TaW2Mo2 [I4/mmm] | SevenNet-0 (machine-learned potential) | formation energy -0.1 eV/atom
MnSn2 (manganese distannide) [I4/mcm], (1 0 1) face, thickness t = 4.1 Å | DFT (LDA) | magnetic moment 0.9 μB/atom
Li4AgCl5 [I4/mmm], (100) surface, 7.5 Å film | LAK | ionization potential 6.6 eV
AlGaN2 [P3m1], neutral Al-on-Ga antisite (site 2 of 2), 32-atom cell, from the pure elements | DFT (LDA) (remark: doubtful: it includes the strain energy of another functional's geometry) | formation energy -1.9 eV
KInTe2 [I4/mcm] | HSE06@PBE | calculated band gap 1.7 eV
antifluorite magnesium stannide (1 1 1) surface [Fm-3m], thickness t = 3.9 Å | PET-OMat-S (machine-learned potential) | surface energy 0.5 J/m2
HfTaSi [Fmmm] | MACE-MPA-0 (machine-learned potential) | shear modulus (Hill average) 87.62 GPa | Young's modulus (Hill average) 226.1 GPa | Poisson's ratio (Hill average) 0.290 | longitudinal speed of sound in a polycrystal 4.893 km/s | transverse speed of sound in a polycrystal 2.661 km/s | elastic Debye temperature 341.5 K
LiRhO2 [I41/amd] | DFT-PBE | lattice constant a 6.057 Å | lattice constant c 8.569 Å